We ran PBEsol ΔSCF on r2SCAN+rVV10 geometries on a surface Cu atom (bonded to H and 9 Cu; level with the adsorbate-free surface's top heavy atom; one of 3 alike) beside reacted SbH3 (split into H2Sb (on Cu) and H (on Cu)) on bare Cu(111) surface (coverage 1.14 × 10¹⁴ cm⁻²) (remark: its lab check passed, but had no case like this; other products may be lower) and found that its Cu 2p3/2 BE (vs. E_F, one-point calibration to experiment) is 932.71 eV and its Cu 2p3/2 CLS relative to the substrate component is -0.10 eV.